DFT results

formula; space group; case; functional; result; measured
BiPdCa; -; (100) surface slab, ~11 Å thick, indexed on the ordered crystal's axes, outermost Bi replaced by Zn; HSE06; density of electronic states g(E) within roughly 0.2 eV on either side of the Fermi level 0.400 states/eV per atom; -
Sc4AsSb2Bi; P2/m; neutral antisite Bi on the Sc sublattice (next to 1 As, 2 Bi and 3 Sb), calculated in a cell of 32 atoms; r²SCAN; "average outward relaxation of the first-neighbor shell around the defect 0.105 Å; maximum host-atom displacement Δr_max 0.115 Å"; -
IrO2; Pa-3; Cd substituting for Ir, 12.5% Cd; HISS; density of electronic states g(E) within roughly 0.4 eV on either side of the Fermi level 0.315 states/eV per atom; -
AlAuSeS; Cm; -; HISS; calculated band gap E_g 2.47 eV; -
Sn3TiS2Se6; Cm; two-dimensional structure, N = 2 layers; LDA; density of electronic states g(E) within roughly 0.2 eV on either side of the Fermi level 0.143 states/eV per atom; -
Hg3SSe2; Cc; -; PET-OMat-S (machine-learned potential); "G_VRH 15.12 GPa; E_Hill 40.58 GPa; polycrystalline Poisson's ratio ν (Hill average) 0.342; longitudinal wave speed c_L in a polycrystal 2.910 km/s; transverse elastic wave velocity in the polycrystal 1.427 km/s; Debye temperature from elastic constants 154.4 K"; -
CuPtBa; P-6m2; Ga-on-Pt substitution, on 1 of 8 sublattice sites; OFR2; density of electronic states g(E) within roughly 0.4 eV on either side of the Fermi level 0.458 states/eV per atom; -
IrY2LaO7; Cmcm; -; r²SCAN; "density of electronic states g(E) within roughly 0.4 eV on either side of the Fermi level 0.209 states/eV per atom; spin polarization near the Fermi level -65.15 %; highest spin magnetic moment among all atomic sites 0.992 μB"; -
delafossite CuYO2; R-3m; Si-on-O substitution, dopant: Si, 12.5%; evGW@r2SCAN; "calculated largest E_g near the Fermi energy 1.124 eV; calculated ε(lowest unoccupied) − ε(highest occupied) 1.124 eV"; undoped CuYO2 (phase not stated): optical gap = 3.5 eV
Al8CuRh2; C2/m; Ge-on-Al substitution (13-fold site), on 1 of 24 sublattice sites; SevenNet-l3i5 (machine-learned potential); substitution energy E_sub 0.60 eV; -
graphite (carbon); P6_3/mmc; substitutional Co (site 1 of 2), dopant: Co, 3.57%; AK13; "M_tot per cell 1 μB; highest spin magnetic moment among all atomic sites 1.001 μB"; -
InAlPSb; P3m1; (11-20) surface, 6.3 Å film; PBEsol; electron affinity (EA) 4.49 eV; -